Task: estimate the DFT (PBEsol) result for TiRuNi3Al3 (#38) (uniaxial strain ∥ [100]: +1.6%).
Answer: volume 12.6 A^3/atom

Task: estimate the r2SCAN meta-GGA result for HfZrGa2 (#14).
Answer: ΔE relative to the I-4m2 configuration 0.093 meV per atom

Q: What does MS-B86bl give for Ta2Sn (#139)?
A: The enthalpy of formation is -0.05 eV/atom.

Task: estimate the r2SCAN meta-GGA result for TiNbMn2 (#123) (cell parameters taken from HfNbMn2) (remark: doubtful).
Answer: net magnetic moment μ 0.65 μ_B/atom

Q: What does DD-r²SCANH give for C3H9ClSn (#11) (external pressure of 1 GPa)?
A: The theoretical bandgap is 8.02 eV.

Task: estimate the WC result for Na2ZnSnSe4 (#121) (external pressure of 2 GPa).
Answer: theoretical bandgap 1.19 eV

Q: What does HSE06 hybrid DFT give for Cu2CdGeS2Te2 (#42) (uniaxial strain ∥ [001]: +1.5%)?
A: The d_max from Cd to its first coordination shell is 2.787 Å.

Task: estimate the r2SCAN meta-GGA result for Ti5Al3 (#140).
Answer: ρ 3.956 g cm⁻³, average nearest-neighbor distance 2.681 Å, lattice parameter along the a axis 10.40 Å, c-axis lattice parameter 4.976 Å and average Ti-site bond length (first coordination sphere) 3.009 Å

Task: estimate the rev-vdW-DF2 result for InBi (indium bismuthide) (#187).
Answer: enthalpy of formation 0.06 eV/atom

Task: estimate the r2SCAN meta-GGA result for Mn4GaC2As (P-6m2) (at 4.5 GPa).
Answer: reflectivity at 589 nm 52.42 %, refractive index at 589 nm 3.665, refractive index at 193 nm 1.554 and extinction coefficient at 193 nm 2.582

Task: estimate the r2SCAN meta-GGA result for LaYSbBi (#160) (uniaxial strain ∥ [11-20]: -1%).
Answer: electronic DOS in a window of about ±0.2 eV centered on the Fermi energy 0.107 states/eV per atom, E(ε) − E(0) 0.749 meV per atom and stress along the uniaxial loading direction (positive for tension) -0.710 GPa

Q: What does TASK give for Ti3IrCo2 (P-3m1)?
A: The theoretical bandgap is 0.00 eV.